crystal	case	functional	remark	log10 of the uptake rate on oxidised Cu over that on SiOCH at 150 °C	log10 of the uptake rate on oxidised Cu over that on SiOCH at 250 °C	log10 of the uptake rate on oxidised Cu over that on SiOCH at 350 °C
Cu2O(100) (native Cu oxide model, 5.6 bridging OH/nm²) vs. methylated a-SiO2 (SiOCH model, 2.8 Si-CH3/nm² and 1.4 OH/nm²)	initial uptake of bis(ethylcyclopentadienyl)ruthenium after the inhibitor butylphosphonic acid (100 Pa; a full layer wherever it stays), precursor partial pressure 10 Pa	transition-state theory on r²SCAN+rVV10 (no better than guessing on published processes)	this method missed its lab check on sticking probabilities; first steps on ideal surfaces, not a film's selectivity; one patch of a glass that a learned potential made; the slab may have a lower form; this approach missed its lab check on selectivity; uptake on oxidised Cu is rough	-79.7	-64.4	-53.9